Calculated properties

With r2SCAN+rVV10, against HSE06's band edges, we obtain for a sodium atom occupying a calcium lattice site in CaHgO2 (space group R-3m, #166) a dopant acceptor level above the valence-band top of 0.75 eV and a defect's deepest level, from the nearer band edge of 0.75 eV.